Computed values

crystal & space group & system & theory & γ$_{surf}$ [J m-2] \\
\hline
9R-ZnS & R3m & (11-20) surface, 7.7 Å film & Stillinger-Weber (force field) & 1.19 \\
orthorhombic MgGeN$_2$ & - & (100) surface plane, 11.0 Å thick layer & PBEsol & 1.75 \\
CsRbCl2 & P4/mmm & (110) surface, 6.7 Å film & PBEsol & 0.10 \\
ordered Mg$_{0.2}$Cd$_{0.2}$Zn$_{0.6}$S & R3m & (11$\bar{2}$0) surface plane, 3.8 Å thick layer & LDA & 0.50 \\